Calculated properties

1. Y3O2 [Immm]: r2SCAN E_f -2.4 eV/atom
2. LaPd2Pb [Fm-3m], (110) surface plane: r2SCAN E_vac − EF 2.9 eV
3. Lu3Y3MoSb2 [P-62m]: r2SCAN E_f -0.7 eV/atom
4. Cu3VTe2S2 [Cmm2]: r²SCAN+rVV10 atomic volume 22 Å³/atom
5. Sr3LaZnRuO8 [Amm2], (100) surface plane: r2SCAN (remark: may be polar) surface formation energy 1.1 J/m²
6. GeS2 (germanium disulphide) [P42/nmc]: HSE06 calculated Eg^dir 2.47 eV, bandgap calculated with spin–orbit coupling (SOC) 2.24 eV; vs lab value: GeS2 (phase not stated): band gap 3.4 eV
7. Mg2Zn2Ta2O9 [P-3c1]: r2SCAN atomic volume 11 Å³/atom
8. Ca5V3O13 [P-1]: r²SCAN+U B0 78 GPa
9. MgMoB4 [Immm], (011) surface plane, slab: large: r2SCAN r2SCAN-calculated hydrogen adsorption energy ΔE_H -1.62 eV, r2SCAN-calculated nitrogen adsorption energy ΔE_N -1.03 eV, E_ads(H) − E_ads(N) (r2SCAN) -0.59 eV
10. Be4Si3BC3N [P63mc]: HSE06 with spin-orbit coupling difference between the direct and fundamental band gaps (HSE06+SOC) 2.27 eV, decrease in the HSE06 bandgap on including SOC 0.01 eV
11. CsCuMo2O8 [P-3]: r²SCAN+U modulus of rigidity 17 GPa, Young's modulus 39 GPa
12. Co3Ni2BeGe3 [P63/mmc], (10-16) surface plane: r2SCAN surface formation energy 1.5 J/m²